Calculated properties

r²SCAN+U run on VMnTlF6 in C2, monoclinic finished: V 3d orbital occupancy per atom = 2.9, band center ε_3d − E_VBM of occupied V states = -2.37 eV, F 2p orbital occupancy per atom = 5.7, band center ε_2p − E_VBM of occupied F states = -4.88 eV
r²SCAN run on In3PtZr12 in P4/mmm, tetragonal finished: Zr 4d orbital occupancy per atom = 3.1, barycentre of the filled part of the Zr 4d band referenced to the Fermi energy = -1.44 eV, Pt 5d orbital occupancy per atom = 8.9, barycentre of the filled part of the Pt 5d band referenced to the Fermi energy = -3.43 eV, In 5s orbital occupancy per atom = 1.1, barycentre of the filled part of the In 5s band referenced to the Fermi energy = -6.23 eV
r²SCAN run on K3ErS3O12 in Pc, monoclinic finished: K 3p orbital occupancy per atom = 6.0, band center ε_3p − E_VBM of occupied K states = -10.99 eV, Er 5d orbital occupancy per atom = 1.2, band center ε_5d − E_VBM of occupied Er states = -4.01 eV, S 3p orbital occupancy per atom = 1.2, band center ε_3p − E_VBM of occupied S states = -5.97 eV
r²SCAN run on GaCoMg in Pmmm, orthorhombic finished: Co 3d orbital occupancy per atom = 8.1, barycentre of the filled part of the Co 3d band referenced to the Fermi energy = -1.50 eV, Ga 4s orbital occupancy per atom = 1.3, barycentre of the filled part of the Ga 4s band referenced to the Fermi energy = -6.38 eV, Ga 4p orbital occupancy per atom = 2.6, barycentre of the filled part of the Ga 4p band referenced to the Fermi energy = -2.91 eV
r²SCAN+U+rVV10 run on MoCu2CsBr8 in C2/m, monoclinic finished: Br 4p orbital occupancy per atom = 5.4, barycentre of the filled part of the Br 4p band referenced to the Fermi energy = -2.34 eV
r²SCAN run on Cu3RhSr2 in Fmmm, orthorhombic finished: Rh 4d orbital occupancy per atom = 8.9, barycentre of the filled part of the Rh 4d band referenced to the Fermi energy = -1.79 eV, Cu 3d orbital occupancy per atom = 9.8, barycentre of the filled part of the Cu 3d band referenced to the Fermi energy = -2.95 eV
r²SCAN+rVV10 run on PbSrBaCl6 in P-31c, trigonal finished: Ba 5p orbital occupancy per atom = 6.0, band center ε_5p − E_VBM of occupied Ba states = -10.93 eV, Pb 6s orbital occupancy per atom = 2.0, band center ε_6s − E_VBM of occupied Pb states = -5.50 eV, Pb 6p orbital occupancy per atom = 1.2, Cl 3p orbital occupancy per atom = 5.7
r²SCAN+rVV10 run on C11H12ClNO4S in P-1 finished: C 2p orbital occupancy per atom = 2.7, band center ε_2p − E_VBM of occupied C states = -5.68 eV, H 1s orbital occupancy per atom = 0.6, band center ε_1s − E_VBM of occupied H states = -5.90 eV, O 2p orbital occupancy per atom = 4.5, band center ε_2p − E_VBM of occupied O states = -4.58 eV
r²SCAN run on Ca2C in P4/mmm, tetragonal finished: C 2p orbital occupancy per atom = 3.5, barycentre of the filled part of the C 2p band referenced to the Fermi energy = -4.44 eV
r²SCAN run on SnGa2CaO6 in R-3, rhombohedral finished: Ga 4s orbital occupancy per atom = 0.6, band center ε_4s − E_VBM of occupied Ga states = -4.93 eV, Ga 4p orbital occupancy per atom = 0.7, band center ε_4p − E_VBM of occupied Ga states = -2.82 eV, Sn 5s orbital occupancy per atom = 0.6, band center ε_5s − E_VBM of occupied Sn states = -5.59 eV
r²SCAN+rVV10 run on BiCa2S in R-3m, rhombohedral finished: Bi 6s orbital occupancy per atom = 1.9, barycentre of the filled part of the Bi 6s band referenced to the Fermi energy = -10.56 eV, Bi 6p orbital occupancy per atom = 4.4, barycentre of the filled part of the Bi 6p band referenced to the Fermi energy = -1.90 eV, S 3p orbital occupancy per atom = 5.4, barycentre of the filled part of the S 3p band referenced to the Fermi energy = -4.01 eV
r²SCAN run on PuPb2 in I41/amd finished: Pb 6p orbital occupancy per atom = 2.3, barycentre of the filled part of the Pb 6p band referenced to the Fermi energy = -2.15 eV
r²SCAN run on CoTaTi2 in P4/mmm, tetragonal finished: Ti 3d orbital occupancy per atom = 2.9, barycentre of the filled part of the Ti 3d band referenced to the Fermi energy = -1.90 eV, Ta 5d orbital occupancy per atom = 4.2, barycentre of the filled part of the Ta 5d band referenced to the Fermi energy = -1.91 eV, Co 3d orbital occupancy per atom = 7.8, barycentre of the filled part of the Co 3d band referenced to the Fermi energy = -2.54 eV
r²SCAN run on In7Mg2Sr3 in R-3m, rhombohedral finished: In 5s orbital occupancy per atom = 1.3, barycentre of the filled part of the In 5s band referenced to the Fermi energy = -5.47 eV, In 5p orbital occupancy per atom = 2.6, barycentre of the filled part of the In 5p band referenced to the Fermi energy = -2.66 eV
r²SCAN run on Ir2Rh4La in I4/mmm, tetragonal finished: La 5d orbital occupancy per atom = 2.2, barycentre of the filled part of the La 5d band referenced to the Fermi energy = -3.04 eV, La 4f orbital occupancy per atom = 0.3, barycentre of the filled part of the La 4f band referenced to the Fermi energy = -2.02 eV, Rh 4d orbital occupancy per atom = 8.2, barycentre of the filled part of the Rh 4d band referenced to the Fermi energy = -2.66 eV
r²SCAN run on Fe9Ti2Hf in R-3m, rhombohedral finished: Hf 5d orbital occupancy per atom = 3.1, barycentre of the filled part of the Hf 5d band referenced to the Fermi energy = -2.54 eV, Ti 3d orbital occupancy per atom = 2.9, barycentre of the filled part of the Ti 3d band referenced to the Fermi energy = -1.93 eV, Fe 3d orbital occupancy per atom = 6.8, barycentre of the filled part of the Fe 3d band referenced to the Fermi energy = -2.54 eV
r²SCAN run on YSr2SbO6 in Fm-3m, cubic finished: O 2p orbital occupancy per atom = 5.1, band center ε_2p − E_VBM of occupied O states = -1.84 eV
r²SCAN run on CmTiO4 in P2/c finished: O 2p orbital occupancy per atom = 4.8, barycentre of the filled part of the O 2p band referenced to the Fermi energy = -2.54 eV
r²SCAN run on Cr6CN in P-1, triclinic finished: Cr 3d orbital occupancy per atom = 4.9, barycentre of the filled part of the Cr 3d band referenced to the Fermi energy = -2.34 eV, C 2p orbital occupancy per atom = 3.4, barycentre of the filled part of the C 2p band referenced to the Fermi energy = -4.71 eV, N 2p orbital occupancy per atom = 4.2, barycentre of the filled part of the N 2p band referenced to the Fermi energy = -6.31 eV
r²SCAN+rVV10 run on ThSrBa2Te7 in Imm2, orthorhombic finished: Ba 5p orbital occupancy per atom = 6.0, band center ε_5p − E_VBM of occupied Ba states = -13.00 eV, Th 6d orbital occupancy per atom = 2.5, Th 5f orbital occupancy per atom = 0.6, band center ε_5f − E_VBM of occupied Th states = -1.16 eV, Te 5s orbital occupancy per atom = 1.8
r²SCAN run on AlGa4Au3Y2 in P-4m2, tetragonal finished: Y 4d orbital occupancy per atom = 2.0, barycentre of the filled part of the Y 4d band referenced to the Fermi energy = -2.48 eV, Au 5d orbital occupancy per atom = 9.5, barycentre of the filled part of the Au 5d band referenced to the Fermi energy = -5.48 eV, Ga 4s orbital occupancy per atom = 1.1, barycentre of the filled part of the Ga 4s band referenced to the Fermi energy = -6.94 eV
r²SCAN run on Co9Hf2Sc in R-3m, rhombohedral finished: Sc 3d orbital occupancy per atom = 1.9, barycentre of the filled part of the Sc 3d band referenced to the Fermi energy = -2.41 eV, Hf 5d orbital occupancy per atom = 3.2, barycentre of the filled part of the Hf 5d band referenced to the Fermi energy = -2.84 eV, Co 3d orbital occupancy per atom = 7.8, barycentre of the filled part of the Co 3d band referenced to the Fermi energy = -2.69 eV
r²SCAN run on NaEu3S4O16 in Pm, monoclinic finished: O 2p orbital occupancy per atom = 4.8, barycentre of the filled part of the O 2p band referenced to the Fermi energy = -5.58 eV
r²SCAN+rVV10 run on BaYbCdSb2 in Cmc21 finished: Ba 5p orbital occupancy per atom = 6.0, barycentre of the filled part of the Ba 5p band referenced to the Fermi energy = -14.39 eV, Yb 5d orbital occupancy per atom = 1.9, Yb 4f orbital occupancy per atom = 13.9, barycentre of the filled part of the Yb 4f band referenced to the Fermi energy = -0.17 eV, Cd 4d orbital occupancy per atom = 10
r²SCAN run on GaCo4Ti5 in P4/mmm, tetragonal finished: Ti 3d orbital occupancy per atom = 3.0, barycentre of the filled part of the Ti 3d band referenced to the Fermi energy = -2.18 eV, Co 3d orbital occupancy per atom = 7.8, barycentre of the filled part of the Co 3d band referenced to the Fermi energy = -2.66 eV, Ga 4s orbital occupancy per atom = 1.2, barycentre of the filled part of the Ga 4s band referenced to the Fermi energy = -7.13 eV
r²SCAN run on Heusler SnVFe2 finished: Fe 3d orbital occupancy per atom = 6.9, barycentre of the filled part of the Fe 3d band referenced to the Fermi energy = -2.46 eV, V 3d orbital occupancy per atom = 4.0, barycentre of the filled part of the V 3d band referenced to the Fermi energy = -2.12 eV, Sn 5s orbital occupancy per atom = 1.3, barycentre of the filled part of the Sn 5s band referenced to the Fermi energy = -9.22 eV
r²SCAN run on CoNaCs2H6 in P-3m1, trigonal finished: Cs 5p orbital occupancy per atom = 6.0, band center ε_5p − E_VBM of occupied Cs states = -8.73 eV, Co 3d orbital occupancy per atom = 7.9, band center ε_3d − E_VBM of occupied Co states = -0.60 eV, H 1s orbital occupancy per atom = 1.4, band center ε_1s − E_VBM of occupied H states = -2.43 eV
r²SCAN run on YMg2Sn2 in P4/mmm finished: Y 4d orbital occupancy per atom = 2.2, barycentre of the filled part of the Y 4d band referenced to the Fermi energy = -2.03 eV, Sn 5s orbital occupancy per atom = 1.5, barycentre of the filled part of the Sn 5s band referenced to the Fermi energy = -7.83 eV, Sn 5p orbital occupancy per atom = 3.5, barycentre of the filled part of the Sn 5p band referenced to the Fermi energy = -2.88 eV
r²SCAN+rVV10 run on C14H8N2O2 in P21/c, monoclinic finished: C 2p orbital occupancy per atom = 2.6, band center ε_2p − E_VBM of occupied C states = -4.83 eV, H 1s orbital occupancy per atom = 0.7, band center ε_1s − E_VBM of occupied H states = -5.64 eV, O 2p orbital occupancy per atom = 4.2, band center ε_2p − E_VBM of occupied O states = -5.92 eV
r²SCAN run on Cr3Se2S2 in C2/m finished: Cr 3d orbital occupancy per atom = 4.7, barycentre of the filled part of the Cr 3d band referenced to the Fermi energy = -2.90 eV, Se 4p orbital occupancy per atom = 4.7, barycentre of the filled part of the Se 4p band referenced to the Fermi energy = -3.99 eV, S 3p orbital occupancy per atom = 4.7, barycentre of the filled part of the S 3p band referenced to the Fermi energy = -4.20 eV
r²SCAN run on Al2SrSb2O7 in R32, rhombohedral finished: Al 3p orbital occupancy per atom = 0.7, band center ε_3p − E_VBM of occupied Al states = -3.51 eV, Sb 5s orbital occupancy per atom = 1.4, band center ε_5s − E_VBM of occupied Sb states = -5.75 eV, Sb 5p orbital occupancy per atom = 1.6, band center ε_5p − E_VBM of occupied Sb states = -3.14 eV
r²SCAN+U run on FeAs2O6 in C2/m, monoclinic finished: O 2p orbital occupancy per atom = 4.9, band center ε_2p − E_VBM of occupied O states = -4.48 eV